Simulation summary

| compound | symmetry | system | theory | remark | result |
|---|---|---|---|---|---|
| Ga6 S1 Se5 | - | Bi atom occupying a Se lattice site (site 4 of 5) in a sheet, 1-in-15 replacement | r2SCAN | - | cell parameter a 3.746 Å; lattice parameter b 19.46 Å; vertical height h between the lowest and highest atoms 5.347 Å; average bond length at the dopant site (3 nearest neighbors) 2.744 Å; relative variation of the area per atom 0.211 % |
| Al1 Ge1 O3 (10-10) | P-31m | 12.6 Å thin film | PBEsol | - | E_vac − E_CBM 3.62 eV |
| C4 Ti2 V1 W1 | R-3m | neutral vanadium antisite on the W site, 32-atom simulation cell, with respect to the elemental phases | TM | doubtful: it includes the strain energy of another functional's geometry | formation energy E_f -1.11 eV |
| Pt5 Rh3 | C2 | neutral vacancy on the Pt sublattice (next to 8 Pt and 4 Rh), Rh-rich environment, 32 atoms per supercell | HSE06 | doubtful: it includes the strain energy of another functional's geometry | formation energy E_f 1.17 eV |